Simulation summary

Formula; Symmetry; Case; Theory; Remark; Result
Ba4Pt3O9; P1; -; a search for surface states (r2SCAN); "may differ on a face or cut of like energy; a learned potential puts a cut that couldn't be used 0.39 J/m² lower"; computed combined extension of occupied and unoccupied surface states into the gap 2.18 eV
orthorhombic ZnSiN2; -; face: (1 0 0), atoms: as cut; a search for surface states (r2SCAN); -; "computed combined extension of occupied and unoccupied surface states into the gap 3.50 eV; computed energy by which filled surface states extend into the bandgap 1.30 eV; computed in-gap extent of unoccupied surface states below the bulk CBM 2.20 eV"